ordered In₀.₂₅Ga₀.₇₅As₀.₂₅P₀.₂₅Sb₀.₅ in Cm by r2SCAN+SOC → average volume per atom 26.4 Å3/atom